Simulation summary

r2SCAN+rVV10 predicts that H2O adsorbed on a full inhibitor layer of butyltrihydroxysilane (bound by Si(nBu)(OH)3 + OH* → SiC4H11O3* + H2O; 4.2 per nm²) on amorphous HfO<sub>2</sub> surface bearing 6.7 OH groups per nm² (1.19 nm² cell) (remark: this method missed its lab check on layers' densities and losses; one patch of a glass that a learned potential made; the reference surface relaxed to a lower form) has an adsorption energy for molecular (undissociated) adsorption, negative if favorable of -0.88 eV. rev-vdW-DF2//r2SCAN+rVV10 predicts that tricarbonyl(trimethylenemethane)ruthenium adsorbed on a full inhibitor layer of butylphosphonic acid (bound by BuPO3H2 → PC4H10O3* + ½ H2; 4.8 per nm²) on clean Pt(111) surface (1.67 nm² cell) (remark: not checked against measurements) has an adsorption energy for molecular (undissociated) adsorption, negative if favorable of -0.30 eV. rev-vdW-DF2//r2SCAN+rVV10 predicts that bis(ethylcyclopentadienyl)ruthenium adsorbed on a full inhibitor layer of butylsilane (bound by SiH3(nBu) → SiC4H11* + ½ H2; 6.1 per nm²), less one molecule per cell, on bare Cu(111) (1.48 nm² cell) (remark: not checked against measurements) has an adsorption energy for molecular (undissociated) adsorption, negative if favorable of -0.75 eV. rev-vdW-DF2//r2SCAN+rVV10 predicts that Mo(CO)6 adsorbed on a full inhibitor layer of (dimethylamino)dimethyl(octyl)silane (bound by SiMe2(nOct)(NMe2) → SiC12H28N* + ½ H2; 2.6 per nm²) on clean Mo(110) surface (1.54 nm² cell) (remark: not checked against measurements) has an adsorption energy for molecular (undissociated) adsorption, negative if favorable of -0.48 eV. optB88-vdW//r2SCAN+rVV10 predicts that tricarbonyl(trimethylenemethane)ruthenium adsorbed on a full inhibitor layer of dichlorodimethylsilane (bound by SiMe2Cl2 → SiC2H6Cl* + Cl*; 1.7 per nm²) on pristine TiN(100) (1.78 nm² cell) (remark: not checked against measurements; its electronic state is in doubt) has an adsorption energy for molecular (undissociated) adsorption, negative if favorable of -1.16 eV. optB88-vdW//r2SCAN+rVV10 predicts that tricarbonyl(trimethylenemethane)ruthenium adsorbed on a full inhibitor layer of butylsilane (bound by SiH3(nBu) → SiC4H10* + H2; 6.3 per nm²) on clean Ru(0001) surface (1.57 nm² cell) (remark: not checked against measurements; the reference layer relaxed to a lower form) has an adsorption energy for molecular (undissociated) adsorption, negative if favorable of -0.49 eV. ωB97M-V//r2SCAN+rVV10 predicts that HfCl4 adsorbed on a full inhibitor layer of (dimethylamino)trimethylsilane (bound by SiMe3(NMe2) + H* → SiC3H9* + C2H7N; 2.8 per nm²), less one molecule per cell, on hydroxylated wurtzite ZnO(0001), with 5.6 bridging OH per nm² (1.44 nm² cell) (remark: not checked against measurements; includes a rearrangement of the surface; the polar slab has an unscreened field) has an adsorption energy for molecular (undissociated) adsorption, negative if favorable of -3.76 eV. rev-vdW-DF2//r2SCAN+rVV10 predicts that tetrakis(dimethylamido)hafnium adsorbed on a full inhibitor layer of pyridine (bound by pyridine → C5H4N* + H*; 2.0 per nm²) on amorphous MoO<sub>3</sub> slab with a surface OH density of 4.1 per nm², modeling the native oxide on molybdenum (1.46 nm² cell) (remark: not checked against measurements; one patch of a glass that a learned potential made) has an adsorption energy for molecular (undissociated) adsorption, negative if favorable of -0.92 eV. rev-vdW-DF2//r2SCAN+rVV10 gives bis(1-dimethylamino-2-propoxo)nickel adsorbed on a full inhibitor layer of (dimethylamino)trimethylsilane (bound by SiMe3(NMe2) + H* → SiC3H9* + C2H7N; 2.8 per nm²), less one molecule per cell, on amorphous SiO2 with 4.1 OH per nm² (1.45 nm² cell) (remark: not checked against measurements; one patch of a glass that a learned potential made; the slab has a lower form) an adsorption energy for molecular (undissociated) adsorption, negative if favorable of -0.79 eV. r2SCAN+rVV10 gives HfCl4 adsorbed on a full inhibitor layer of 1-octanethiol (bound by OctSH → C8H17S* + ½ H2; 6.1 per nm²) on clean W(110) surface (1.48 nm² cell) (remark: not checked against measurements) an adsorption energy for molecular (undissociated) adsorption, negative if favorable of -0.29 eV. r2SCAN+rVV10 gives tetrakis(dimethylamido)hafnium adsorbed on a full inhibitor layer of butanethiol (bound by BuSH → C4H9S* + H*; 4.4 per nm²) on clean NiSi(010) (Pnma setting, b the shortest axis) (1.13 nm² cell) (remark: not checked against measurements; crowded by its periodic images; the slab has a lower form) an adsorption energy for molecular (undissociated) adsorption, negative if favorable of -0.77 eV. HSE06-D3(BJ)//r2SCAN+rVV10 gives MoO2Cl2 adsorbed on a full inhibitor layer of butylphosphonic acid (bound by BuPO3H2 + OH* → PC4H10O3* + H2O; 1.4 per nm²), less one molecule per cell, on amorphous WO3 with 4.1 OH per nm² (a model of tungsten's native oxide) (1.46 nm² cell) (remark: not checked against measurements; one patch of a glass that a learned potential made) an adsorption energy for molecular (undissociated) adsorption, negative if favorable of -0.95 eV. rev-vdW-DF2//r2SCAN+rVV10 predicts that HfCl4 adsorbed on a full inhibitor layer of (dimethylamino)trimethylsilane (bound by SiMe3(NMe2) → SiC5H14N* + ½ H2; 1.9 per nm²) on clean Ir(111) surface (1.59 nm² cell) (remark: not checked against measurements; the inhibitors move aside, over an unknown barrier) has an adsorption energy for molecular (undissociated) adsorption, negative if favorable of -0.73 eV. optB88-vdW//r2SCAN+rVV10 gives (cyclopentadienyl)tris(dimethylamido)hafnium adsorbed on fully H-covered 4H-SiC(0001) with one adatom on each top Si site (0.98 nm² cell) (remark: not checked against measurements; on the hexagonally stacked one of this polytype's two terraces) an adsorption energy for molecular (undissociated) adsorption, negative if favorable of -0.83 eV. r2SCAN+rVV10 predicts that H2 adsorbed on AlN(0001), with NH2 on three in four of the top Al atoms and NH3 on the rest, carrying the product of N-H* + RuCp2 → N-Ru(C5H5)* + CpH (1.00 nm² cell) (remark: not checked against measurements; the polar slab has an unscreened field; the reference surface relaxed to a lower form) has an adsorption energy for molecular (undissociated) adsorption, negative if favorable of -0.07 eV. optB88-vdW//r2SCAN+rVV10 predicts that RuO4 adsorbed on (0001)-oriented hexagonal La<sub>2</sub>O<sub>3</sub> with a hydroxyl-terminated surface carrying 10.0 OH sites per nm² (1.20 nm² cell) (remark: not checked against measurements; an electron probably moves on adsorption; its electronic state is in doubt; the slab has a lower form; the surface has many forms, and lower ones may exist) has an adsorption energy for molecular (undissociated) adsorption, negative if favorable of -0.97 eV.